Calculated properties

Q: What does ωB97M-V//ωB97X-D3(BJ) give for the gas-phase ion-pair formation e⁻ + CoMe2 → CoMe⁺ + CH3⁻ + e⁻ (remark: not checked against measurements)?
A: The thermodynamic threshold energy at 0 K is 9.67 eV.

Task: estimate the ωB97M-V//ωB97X-D3(BJ) result for the dissociative (e,2e) reaction of gas-phase HfHF leading to neutral HfF and the H⁺ ion (remark: not checked against measurements; spin-contaminated).
Answer: thermodynamic threshold energy at 0 K 16.09 eV

Q: What does CCSD(T)//ωB97X-D3(BJ) give for the gas-phase dipolar dissociation e⁻ + CH3CF3 → CF3⁻ + CH3⁺ + e⁻ (parent molecule: 1,1,1-trifluoroethane) (remark: not checked against measurements)?
A: The thermodynamic threshold energy at 0 K is 12.42 eV.

Task: estimate the B2GP-PLYP-D3(BJ)//ωB97X-D3(BJ) result for the gas-phase dissociative electron attachment e⁻ + AlH2Me → AlH2 + CH3⁻ (remark: not checked against measurements).
Answer: thermodynamic threshold energy at 0 K 3.48 eV

Q: What does ωB97M-V//ωB97X-D3(BJ) give for ZrF4⁻ formation through loss of neutral H2O in DEA to gaseous ZrF4(OH2) (remark: not checked against measurements)?
A: The thermodynamic threshold energy at 0 K is 0.16 eV.

Task: estimate the B2GP-PLYP-D3(BJ)//ωB97X-D3(BJ) result for the dissociative (e,2e) reaction of gas-phase SiFClI leading to neutral SiClI and the F⁺ ion (remark: not checked against measurements).
Answer: thermodynamic threshold energy at 0 K 22.06 eV

Q: What does ωB97M-V//ωB97X-D3(BJ) give for the gas-phase dissociative ionization e⁻ + GeH3(OMe) → GeH3 + OCH3⁺ (rearranged) + 2 e⁻ (remark: not checked against measurements)?
A: The thermodynamic threshold energy at 0 K is 10.80 eV.

Q: What does B2GP-PLYP-D3(BJ)//ωB97X-D3(BJ) give for the gas-phase dissociative ionization e⁻ + AlMeBr2 → AlMeBr + Br⁺ + 2 e⁻ (remark: not checked against measurements)?
A: The thermodynamic threshold energy at 0 K is 16.00 eV.

Q: What does CCSD(T)//ωB97X-D3(BJ) give for the gas-phase dissociative electron attachment e⁻ + YOCl → YCl + O⁻ (remark: not checked against measurements)?
A: The thermodynamic threshold energy at 0 K is 5.09 eV.

Q: What does r2SCAN-D4//ωB97X-D3(BJ) give for the gas-phase dissociative electron attachment e⁻ + CHF2CN → CHFCN⁻ + F (parent molecule: difluoroacetonitrile) (remark: not checked against measurements)?
A: The thermodynamic threshold energy at 0 K is 2.91 eV.

Q: What does ωB97M-V//ωB97X-D3(BJ) give for the gas-phase dissociative electron attachment e⁻ + SiCl2(OEt) → SiCl2⁻ + OEt (remark: not checked against measurements; a structure keeps a stray imaginary mode)?
A: The thermodynamic threshold energy at 0 K is 1.76 eV.

Task: estimate the ωB97M-V//ωB97X-D3(BJ) result for the gas-phase dissociative ionization e⁻ + WO2(OH)(OtBu) → WO2(OH)⁺ + OtBu + 2 e⁻ (remark: not checked against measurements).
Answer: thermodynamic threshold energy at 0 K 14.00 eV

Q: What does B2GP-PLYP-D3(BJ)//ωB97X-D3(BJ) give for Fe(CO)⁻ formation through loss of neutral NO in DEA to gaseous Fe(CO)(NO) (remark: not checked against measurements)?
A: The thermodynamic threshold energy at 0 K is 0.79 eV.

Q: What does ωB97M-V//ωB97X-D3(BJ) give for the dissociative (e,2e) reaction of gas-phase MoOClBr leading to neutral MoOCl and the Br⁺ ion (remark: not checked against measurements)?
A: The thermodynamic threshold energy at 0 K is 15.42 eV.

Q: What does CCSD(T)//ωB97X-D3(BJ) give for the gas-phase ion-pair formation e⁻ + AlPhCl → AlCl⁻ + Ph⁺ + e⁻ (remark: not checked against measurements)?
A: The thermodynamic threshold energy at 0 K is 9.99 eV.

Q: What does B2GP-PLYP-D3(BJ)//ωB97X-D3(BJ) give for RhF4⁺ formation from gas-phase RhF5 (e⁻ + RhF5 → RhF4⁺ + F + 2e⁻) (remark: not checked against measurements; a ground state's spin is unsure)?
A: The thermodynamic threshold energy at 0 K is 13.76 eV.